Calculated properties

- Si dangling bond (backed by one Ge, one O and one Si) with added OH near the interface of HfO2/SiO2 on Si0.75Ge0.25(001) strained to Si, 0.6 Å into the Si0.75Ge0.25 from interface 1, its upper (001) face against SiO2: hybrid DFT (HSE06) (remark: one site in one model; the site was built around H, so may be tight; a lower structure may be missing; not checked against measurements) passivation reaction energy (negative if exothermic) exchanging atoms with O2 molecules and H2 molecules (Fermi level at mid-gap of Si0.75Ge0.25) -4.42 eV, passivation reaction energy (negative if exothermic) from H2O, releasing 1/2 H2 (Fermi level at mid-gap of Si0.75Ge0.25) -1.80 eV
- O dangling bond (backed by one Si) with added OH near the interface of SiO2 on Si(001), a-SiO2 side of interface 1, d = 4.0 Å: HISS (remark: one site in one model; the site was built around H, so may be tight; a lower structure may be missing; not checked against measurements) passivation reaction energy (negative if exothermic) exchanging atoms with O2 molecules and H2 molecules (Fermi level at mid-gap of Si) -0.52 eV, ΔE_pass (from H2O, 1/2 H2 released, EF at Si midgap, negative if exothermic) 2.24 eV